| compound | space group | system | method | remark | E$_{form}$ [eV] |
|---|---|---|---|---|---|
| GeSi$_6$ | Cm, monoclinic | neutral v$_{\mathrm{Ge}}$ center (site 1 of 2), 42-atom supercell, Si-rich conditions | LDA | doubtful: it includes the strain energy of another functional's geometry | 3.47 |
| tetragonal rutile SnO$_2$ | - | neutral v$_{\mathrm{O}}$ center, 24-atom supercell, Sn-rich conditions | PET-OMat-S (machine-learned potential) | - | 1.51 |